a-In-Ga-O (cation ratio In:Ga = 3:1), Ga atom (with a share of the trapped electrons; neighbours O at 1.88, 1.90 and 1.93 Å; nearest metal In at 2.69 Å; 1.7 Å from the defect) at an O vacancy holding one H (charge -1; as H on metal; the missing O was bonded to 1 In and 2 Ga; nearest metals Ga at 1.7 Å, Ga at 1.9 Å, In at 2.0 Å, In at 3.2 Å and Ga at 3.2 Å) by r2SCAN ΔSCF (remark: not checked against measurements; a learned potential made the glass; it may ionize in a larger cell; metals trap two of the electrons, and in HSE06 such forms are almost never as stable as charge +1; without the cell's charged background, about 0.2 eV higher per unit of positive charge) -> ΔBE(Ga 2p) relative to the Ga mean in the defect-free film -0.73 eV
Si(001)-2×1 surface without adsorbates, band of the symmetric Si-H stretch of SiH3 bonded to Ge (one mode per cell) at the reacting site after the step SiH4(g) → SiH3* + H* (at neighbouring atoms of two dimers in one row (bare Ge and bare Ge)), cell area 2.4 nm² by rev-vdW-DF2 (remark: the product may have lower forms) -> ⟨d⟩ of the stretching bonds 1.495 Å